First-principles data

We ran r²SCAN+rVV10 on a short-circuited RuAl(110)/wurtzite GaN(0001)/RuAl(110) capacitor (8 cation planes thick, CsCl-type RuAl strained to fit the film, abrupt single-domain model) (remark: not checked against measurements) and found that its average out-of-plane polar displacement of cations relative to anions in the bulk is 0.64 Å.